First-principles data

Task: estimate the GGA-PBE result for MoCoSi in F-43m (remark: doubtful).
Answer: electronic density of states near the Fermi level (within about 0.4 eV) 1.035 states/eV per atom and spin polarization near the Fermi level 35.02 %

Task: estimate the GGA-PBEsol result for rock-salt SnTe (001) in Fm-3m (9.4 Å thin film).
Answer: surface energy σ 0.28 J/m2

Task: estimate the GGA-PBEsol result for the (11-20) surface of Cd2MgSeTe2 in P3m1 (6.8 Å film).
Answer: electron affinity (EA) 3.92 eV

Q: What does GGA-PBE give for α-cristobalite O2Si in P41212?
A: The calculated Eg is 5.75 eV.
In experiments on O2Si (α-quartz, P3121), the band gap is 8.9 eV.

Q: What does r²SCAN give for wurtzite InP (11-20) (6.3 Å thin film)?
A: The surface energy σ is 0.70 J/m2.
Experiment gives InP (F-43m) a surface energy of 0.86 J/m² ((110) face, fracture surface energy).

Q: What does GGA-PBE give for L12 Al3Sc (111) (14.1 Å thin film)?
A: The vacuum work function is 4.57 eV.

Task: estimate the GGA-PBE result for CuLaOSe (100) in P4/nmm (6.1 Å thin film).
Answer: surface energy σ 0.69 J/m2

Q: What does PET-OMAD-S (machine-learned potential) give for the (10-10) surface plane of hafnium titanium nitride HfTi2N3 in P-3m1 (10.7 Å thin film)?
A: The surface energy σ is 2.91 J/m2.

Task: estimate the GGA-PBEsol result for a neutral C-on-N antisite (C_N) in CNNb2 in R-3m (28-atom supercell, referenced to the pure elements).
Answer: E_form 1.25 eV

Task: estimate the PET-OMat-S (machine-learned potential) result for intermetallic Ti2VFe3 in P-3m1.
Answer: cell volume per atom 12.5 A^3/atom

Task: estimate the MACE-MPA-0 (machine-learned potential) result for MnP-type NiSi (110) (5.6 Å thin film).
Answer: surface energy σ 1.81 J/m2

Q: What does GGA-PBE give for PbSSnTe in R3m (remark: doubtful: the gap is so narrow that the bands may be inverted)?
A: The CBM effective mass is 0.12 mₑ.